Simulation summary

Compound  Symmetry  Case  Theory  Remark  Result
amorphous SiO₂ with a surface OH concentration of 4.1 per nm²  -  reaction O-H* + Si(OMe)4 → O-Si(OMe)3* + MeOH (first ligand exchange), 1.45 nm² cell  r2SCAN+rVV10  not checked against measurements; one patch of a glass that a learned potential made  adsorption energy before reaction (negative if bound) -1.27 eV; reaction energy (from the separated reactants to the separated products) -0.54 eV; reaction energy (from the separated reactants to the separated products, at the best site found) -0.91 eV; reaction energy (from the separated reactants to the adsorbed products, before desorption) -0.90 eV; desorption energy of the gaseous product 0.37 eV
bixbyite In2O3  Ia-3  Li on In's site, charge -1, spin 1/2, on the In site with 6 O at a mean 2.19 Å, about C1 symmetry, nucleus: In with 6 O at 2.13 to 2.28 Å, 4.77 Å from the atom with the most spin  r2SCAN on HSE06 geometries  this charge is never the stable one  quadrupole coupling eQVzz/h of ¹¹⁵In -91.1 MHz; net spin on the atom (in its Voronoi cell) 0.001 electrons
Y-substituted polar orthorhombic ZrO₂ with Y on 6.25% of cation sites and 1.56% of the O sites vacant to compensate it  -  stress-free, one quasi-random Zr30Y2O63 cell, single domain, axis 1 the long one and 3 along the polarization as counted from fluorite  r2SCAN meta-GGA  not checked against measurements  piezoelectric constant d33 -1.7 pm/V; piezoelectric constant d31 -2.7 pm/V; piezoelectric constant d32 -3.2 pm/V; piezoelectric constant d15 -3.2 pm/V; piezoelectric constant d24 8.9 pm/V; piezoelectric constant d33,f of a clamped film (along c) -3.52 pm/V
H on O's site in a stack of amorphous SiO2 between TiN(001) electrodes with 1.7 more O per nm²  -  2.0 Å from the electrode's outer plane at interface 1, at a site bonded to 2 Si + 1 Ti, 8.6×10¹³ per cm²  LAK  one site in one model  number of Bader electrons that the electrode gains from the defect -0.48; Bader charge of the H atom -0.75 e
rock-salt MgO with 8 Ca for Mg in 16 formula units  -  one quasi-random cell, stress-free, space group P1, pseudocubic axes a ≤ b ≤ c, single domain at 0 K and fixed strain  DFT-LDA  the same calculation in r2SCAN+rVV10 missed its lab check; r2SCAN+rVV10 misses the rise in permittivity seen in real (Be,Mg)O films  lowest principal static permittivity 18.8; middle principal static permittivity 20.2; highest principal static permittivity 25.4
gaseous SiF2(NEt2)  -  name: (diethylamido)difluorosilicon  ωB97M-V//ωB97X-D3(BJ)  -  change in the cation's energy on relaxing from the neutral's geometry -1.21 eV; change in the anion's energy on relaxing from the neutral's geometry -0.90 eV
the reaction SiHF2* → SiF2* + H* on Si-terminated NbSi2(10-12)  -  -  rev-vdW-DF2  this method missed its lab check  activation barrier from the adsorbed reactant 0.31 eV
the 180° domain wall on (11-20) in wurtzite CdSe  -  the armchair inversion boundary, at +3% biaxial strain across the polar axis  r2SCAN+rVV10  not checked against measurements; small changes of the gap are unreliable  theoretical band gap (of a single domain, on the supercell's k-mesh) 0.96 eV; theoretical band gap (with the walls, on the supercell's k-mesh) 0.96 eV; valence band edge relative to a single domain's 0.02 eV; conduction band edge relative to a single domain's 0.02 eV
O-segregated Mo(110)/3C-SiC(111) coincidence interface, Si-terminated  -  one solute atom per 0.84 nm², matched at 6:5 surface cells, rotated by 19.5°, SiC strained by 2.3% and 0.2%  r2SCAN meta-GGA  this method missed its lab check; an idealized interface, with no sites tried inside the SiC; includes a transfer of charge that parted faces wouldn't have  Rice-Wang change in the work of separation per solute atom (negative if embrittling) (solute on the SiC fracture surface) -1.23 eV; change in the work of separation per area (solute on the SiC fracture surface) -0.23 J/m²
SiI3OCH(CH3)2 adsorbed on Si/Ti-terminated C54-TiSi2(131) (axes a < b < c)  -  -  detailed balance with unit sticking on optB88-vdW//rev-vdW-DF2  the same calculation in rev-vdW-DF2 missed its lab check on binding energies; an adsorbate has partly split; some starts fell apart, so it may be short-lived  log10 of the desorption rate constant in s⁻¹ (200 °C) -12.8; log10 of the desorption rate constant in s⁻¹ (300 °C) -7.4; log10 of the desorption rate constant in s⁻¹ (400 °C) -3.7
O₂ on non-crystalline Al₂O₃ with 7.2 F per nm²  -  coverage 0.90 per nm², intact  ωB97M-V//r2SCAN+rVV10  not checked against measurements; one small patch, and a learned potential made the glass; the surface is metastable, as it has a lower form  adsorption energy (negative if bound) -0.25 eV
the reaction SiFCH3* → SiCH3* + F* on Si-terminated NiSi2(111)  -  -  RPBE//rev-vdW-DF2  -  activation barrier from the adsorbed reactant 0.56 eV